First-principles data

Q: What does harmonic transition-state theory on optB88-vdW//rev-vdW-DF2 give for the reaction CCHCH2CCCHCHC* → CCHCH2CC* + CHCHC* on Ru(0001) (remark: the same calculation in rev-vdW-DF2 missed its lab check on barriers)?
A: The 200 °C forward rate constant, log10(k/s⁻¹) is 1.0, the 300 °C forward rate constant, log10(k/s⁻¹) is 3.2, the 400 °C forward rate constant, log10(k/s⁻¹) is 4.7 and the lg(k_rev/s⁻¹) at 300 °C, site-normalised, unit coverages is 3.8.

Q: What does DFT (r2SCAN) give for Ti on Hf's site in monoclinic HfO2 (P21/c) (net spin 1 μB at charge -1 and 2 μB at charge -2) (remark: such barriers missed their lab check, and real ones can be far lower)?
A: The classical electron capture barrier at charge -1 from the configuration coordinate diagram is 0.10 eV.

Q: What does r2SCAN+rVV10 + harmonic transition-state theory on rescaled r2SCAN geometries and vibrations give for migration of the S interstitial in Al3Sc (Pm-3m) (p(H2S) = p(H2) = 1 bar, assuming a dilute solution and no compound formation) (remark: not checked against measurements)?
A: The base-10 logarithm of the permeability in atoms per meter per second at 100 °C is -20.7, the base-10 logarithm of the permeability in atoms per meter per second at 400 °C is -2.6 and the base-10 logarithm of the permeability in atoms per meter per second at 800 °C is 5.9.

Task: estimate the r2SCAN-D4/SMD//B3LYP-D4 with no outer waters result for [Mn(H2O)6]²⁺(aq) + C6H5N3(aq) ⇌ [Mn(C6H5N3)(H2O)5]²⁺(aq) + H2O (ligand, in any protonation state: benzotriazole) (remark: the same calculation in ωB97M-V/SMD missed its lab check; the method's mean absolute error on like measurements is 8.8 log units).
Answer: log10 of the stability constant at 25 °C -0.6

Q: What does RPBE ΔSCF on r2SCAN+rVV10 geometries give for a surface Ti atom (bonded to 8 Si, and to C of the adsorbate; 0.1 Å below the adsorbate-free surface's top heavy atom) beside reacted GaMe3 (split into C2H6Ga (on Si and Ti) and CH3 (on Si and Ti)) on clean C54-TiSi2(001) (surface coverage 0.64 nm⁻²) (remark: its lab check passed, but had no case like this; the thin slab distorts; the surface is metastable, as it has a lower form; other products may be lower)?
A: The EB(Ti 2p3/2) − EB(substrate Ti 2p3/2) is 0.30 eV.

Q: What does optB88-vdW//rev-vdW-DF2 give for SiHF3 adsorbed on Si-terminated t-MoSi2(112) (remark: the same calculation in rev-vdW-DF2 missed its lab check on binding energies)?
A: The ΔG of adsorption at 200 °C and a pressure of 10 Pa, harmonic adsorbate model is 0.80 eV, the ΔG of adsorption at 300 °C and a pressure of 10 Pa, harmonic adsorbate model is 1.01 eV and the ΔG of adsorption at 400 °C and a pressure of 10 Pa, harmonic adsorbate model is 1.22 eV.

Task: estimate the DFT (r2SCAN) result for nickeline (NiAs) (remark: not checked against measurements; the lattice has imaginary phonons at 295 K in one or more functionals).
Answer: electron-phonon coupling constant λ 0.486, a-axis transport EPC constant 0.595, transport electron-phonon coupling constant λtr along c 0.679 and logarithmically averaged phonon energy ħω_log 12.9 meV

Q: What does rev-vdW-DF2 give for solid Ru(C5F5)(C5H5) (C5F5 has SMILES Fc1c(F)c(F)[c-](F)c1F) (molecular crystal, space group P21/m, 2 formula units per primitive cell, hypothetical packing copied from the Fe analogue) (remark: this method missed its lab check on differences between like compounds; this functional's sublimation energies depend on the pseudopotentials)?
A: The energy of sublimation in the static-lattice approximation is 84.1 kJ/mol, the ΔH_sub(298 K) is 78.4 kJ/mol, the E(unrelaxed isolated molecule) − E(crystal per molecule) is 84.6 kJ/mol and the molecular relaxation energy (gas-phase minimum minus isolated molecule at its crystal geometry) is -0.5 kJ/mol.

Task: estimate the DFT (r2SCAN) result for a free-standing 1.77 nm thick (100) film of CoSi2 (Fm-3m) (13 atomic layers, both faces Si-terminated, 300 K, current along [011]) (remark: not checked against measurements).
Answer: ballistic Landauer conductance per width 19.4 G₀/nm, ballistic conductance per unit cross-sectional area 0.850 ×10¹⁵ S/m², (G_bal/A)/(G_bal/A)_bulk 1.06 and fraction of bulk conductivity at the same constant scattering time 0.944

Q: What does scalar-relativistic ωB97M-V give for a neutral F atom interacting with a neutral Te atom in vacuum (lowest potential curve found, separated-atom asymptote set to zero) (remark: not checked against measurements)?
A: The potential energy of interaction with the atoms 1.8 Å apart is -3.453 eV.

Task: estimate the scalar-relativistic Hartree-Fock result for a neutral Kr atom interacting with a neutral Os atom in vacuum (lowest state found, head-on (180° c.m. scattering), c.m. energies) (remark: not checked against measurements; lacks spin-orbit coupling, which matters here).
Answer: distance of closest approach r0 at E = 1 eV 2.667 Å, distance of closest approach r0 at E = 3 eV 2.182 Å, distance of closest approach r0 at E = 10 eV 1.804 Å, distance of closest approach r0 at E = 30 eV 1.498 Å and distance of closest approach r0 at E = 100 eV 1.192 Å

Task: estimate the ωB97M-V//ωB97X-D3(BJ) result for the gas-phase dissociative ionization e⁻ + TiCl3(NEtMe) → TiCl3 + NEtMe⁺ (rearranged) + 2 e⁻ (remark: not checked against measurements).
Answer: 0 K thermochemical limit for the reaction 8.09 eV

Q: What does r2SCAN-D4//ωB97X-D3(BJ) give for the gas-phase ion-pair formation e⁻ + Ru(Me-amd)(CO)2 → Ru(CO)2⁺ + Me-amd⁻ + e⁻ (Me-amd: N,N'-dimethylacetamidinato) (remark: not checked against measurements)?
A: The 0 K thermochemical limit for the reaction is 9.94 eV.

Q: What does PW6B95-D3(BJ)//ωB97X-D3(BJ) give for the vapor-phase conversion of CuCl into CuHCl2 via HCl oxidative addition (remark: the same calculation in ωB97M-V missed its lab check on activation energies)?
A: The ΔH‡(298 K) relative to separated reactants on the triplet surface is 230.8 kJ/mol.

Q: What does ωB97M-V//ωB97X-D3(BJ) give for the gas-phase dissociative electron attachment e⁻ + RuO3F2 → RuO2F2⁻ + O (remark: not checked against measurements; unsure, as CCSD(T) disagrees; spin-contaminated)?
A: The 0 K thermochemical limit for the reaction is -2.12 eV.

Task: estimate the ωB97M-V/SMD//B3LYP-D4 result for the SiF3-CH3 + H2O2 reaction in water (Si–C bond oxidation, low-k OSG cluster model) (multistep oxidation in 1 M etchant with 3 extra explicit solvent waters) (remark: this method missed its lab check; the change with temperature is unreliable; probably too high, as this functional overestimates saddles with a long O-O bond).
Answer: Gibbs free energy barrier at 80 °C (largest rise from the reactants or any preceding minimum) 151.1 kJ/mol and log₁₀(k_TST/s⁻¹) per bond (80 °C, [etchant] = 1 M) -9.5

Task: estimate the ωB97M-V/C-PCM//B3LYP-D4 with no outer waters result for the reaction [Cu(H2O)6]²⁺ + C2H2N3⁻ ⇌ [Cu(C2H2N3)(H2O)5]⁺ + H2O in aqueous solution (ligand, in any protonation state: 1,2,4-triazole) (remark: the same calculation in ωB97M-V/SMD missed its lab check).
Answer: log10 of the stability constant at 25 °C 15.9

Q: What does r2SCAN on r2SCAN+rVV10 geometries give for a surface Ir atom (bonded to H and 9 Ir, and to Si of the adsorbate; 0.2 Å above the adsorbate-free surface's top heavy atom; one of 4 alike) beside reacted Si2H6 (split into H2Si2 (on Ir) and 4 × H (on Ir)) on pristine Ir(111) (surface coverage 0.98 nm⁻²) (remark: other products may be lower)?
A: The ground-state Bader charge of Ir is -0.41 e, the Bader charge of Ir with the core hole (hole charge included) is -0.52 e and the range of initial-state Ir 4f7/2 core-level shifts among like atoms (max − min) is 0.17 eV.

Q: What does PBEsol + Landauer transport give for the Σ43 (335)[1-10] symmetric tilt grain boundary in bcc Ta (remark: the same calculation in r2SCAN missed its lab check; a lower structure may exist; may depend on the cell's size)?
A: The RA is 0.531 fΩ m², the average reflection probability R is 48.4 % and the ballistic Landauer conductance per unit area is 0.9121 ×10¹⁵ S/m².

Q: What does r2SCAN+rVV10 give for the reaction PH3(g) → PH2* + H* (dissociative adsorption; PH2 goes to the Ga atom and H to the As atom) at a threefold atom at the trench's edge and the dimer atom that it bears (bare Ga and bare As) on clean GaAs(001)-(2×4)β2 (surface cell area 2.55 nm²) (remark: this method missed its lab check on barriers)?
A: The Ea (relative to the adsorbed state) is 1.21 eV, the TS energy vs. separated reactants is 0.38 eV and the Ea,rev is 1.15 eV.

Q: What does HSE06 on r2SCAN geometries give for an O atom (bonded to 2 Ga and 2 Zn; 3.10 Å from the defect) at an O vacancy (charge 0; the missing O was bonded to 2 Ga and 1 Zn; nearest metals Ga at 1.5 Å, Ga at 1.6 Å, Zn at 2.0 Å, Zn at 2.7 Å and Zn at 3.6 Å) in gallium zinc oxide (amorphous, 1 Ga per 2 Zn) (remark: such values missed their lab check; a learned potential made the glass)?
A: The ¹⁷O quadrupole coupling constant (C_Q) is 2.44 MHz.

Task: estimate the LAK on r2SCAN geometries result for an O atom (bonded to 2 In and 1 Ga; 3.11 Å from the defect) at an O vacancy (charge +2; the missing O was bonded to 1 In, 1 Ga and 2 Zn; nearest metals In at 2.3 Å, Zn at 2.4 Å, Zn at 2.5 Å, Ga at 2.8 Å and Zn at 3.4 Å) in amorphous InGaZnO4 of low density (5.24 g/cm³) (remark: such values missed their lab check; a learned potential made the glass).
Answer: ¹⁷O quadrupole coupling constant (C_Q) 5.64 MHz

Task: estimate the binary-encounter-Bethe (BEB) theory on Hartree-Fock orbitals with an ωB97M-V threshold result for gaseous GaMe(dmae) (name: (2-dimethylaminoethoxo)(methyl)gallium) (remark: not checked against measurements).
Answer: Maxwellian electron-impact ionization rate coefficient at Te = 2 eV 1e-15 m³/s, Maxwellian electron-impact ionization rate coefficient at Te = 3 eV 5.2e-15 m³/s, Maxwellian electron-impact ionization rate coefficient at Te = 5 eV 2.7e-14 m³/s and Maxwellian electron-impact ionization rate coefficient at Te = 10 eV 1.3e-13 m³/s

Q: What does ωB97M-V//ωB97X-D3(BJ) give for the gas-phase dissociative electron attachment e⁻ + WO2(OEt)2 → WO(OEt)2⁻ + O (remark: not checked against measurements)?
A: The 0 K thermochemical limit for the reaction is 6.28 eV.

Q: What does HSE06-D3(BJ)//r2SCAN+rVV10 give for the reaction [C2H2N3]* + Ru(EtCp)2 → EtCp* + [C2H2N3]Ru(EtCp) (Ru(EtCp)2 = bis(ethylcyclopentadienyl)ruthenium) at a full inhibitor layer of 1,2,4-triazole (bound by triazole + OH* → C2H2N3* + H2O; 3.4 per nm²) on amorphous SiO2 surface with an OH density of 4.1 nm⁻² (1.45 nm² surface unit cell) (remark: not checked against measurements; a higher saddle may lie on the way; from a constrained structure, not a true saddle; one patch of a glass that a learned potential made; the slab has a lower form)?
A: The apparent activation energy relative to the separated reactants is 2.54 eV and the activation energy Ea referenced to the adsorbed state is 3.36 eV.

Task: estimate the LAK on r2SCAN geometries result for an In atom (bonded to 6 O; 3.89 Å from the defect) at an O vacancy (charge +2; the missing O was bonded to 2 In and 1 Zn; nearest metals In at 2.1 Å, Zn at 2.2 Å, In at 2.6 Å, In at 3.3 Å and In at 3.4 Å) in amorphous oxide with a metal composition of In:Ga:Zn = 10:1:1 (remark: such values missed their lab check, which had only other elements; a learned potential made the glass).
Answer: ¹¹⁵In quadrupolar coupling constant C_Q 225 MHz

Q: What does hybrid DFT (HSE06) give for Rh(i) in Si (charge 0, spin 1/2, about C2v symmetry, nucleus: Si with 4 Si at 2.35 to 2.36 Å, 4.53 Å from the atom with the most spin, mean of 4 alike) (remark: sensitive to the k-mesh)?
A: The local spin population from Voronoi analysis is 0.016 electrons, the spin-up minus spin-down s occupation in the atom's PAW sphere is 0.002 electrons and the atomic p spin population ρp (PAW sphere) is 0.006 electrons.

Task: estimate the ωB97M-V//ωB97X-D3(BJ) result for the gas-phase dissociation Se(SMe)2⁻ → Se(SMe) + SMe⁻ (remark: not checked against measurements).
Answer: E_diss at 0 K 1.01 eV

Q: What does LC-ωPBE-D3(BJ)/SMD//B3LYP-D4 with no outer waters give for [Zn(H2O)6]²⁺ + C4H4O6²⁻ = [Zn(C4H4O6)(H2O)5] + H2O (aqueous) (ligand, in any protonation state: L-tartrate) (remark: the same calculation in ωB97M-V/SMD missed its lab check; the method's mean absolute error on like measurements is 8.8 log units)?
A: The log10 of the stability constant at 25 °C is 7.8.

Q: What does DFT (LDA) give for wurtzite ZnO doped with La (4.17% of cation sites), charge-compensated by cation vacancies (2.08% of cation sites) (cell and ions relaxed to zero stress, single Zn45La2O48 SQS cell) (remark: not checked against measurements)?
A: The unit-cell parameter a is 3.199 Å and the c is 5.190 Å.

Q: What does scalar-relativistic r2SCAN give for a neutral Cr atom interacting with a neutral Pb atom in vacuum (lowest-lying electronic state obtained)?
A: The HOMO level at 2.2 Å separation is -4.15 eV and the HOMO level at 2.4 Å separation is -4.14 eV.

Q: What does harmonic transition-state theory on RPBE//rev-vdW-DF2 give for the reaction of adsorbed NH3 with adsorbed F to form adsorbed NH2 and adsorbed HF on the Al-terminated (110) facet of Al3Ti?
A: The lg(k_rev/s⁻¹) at 300 °C, site-normalised, unit coverages is 7.7.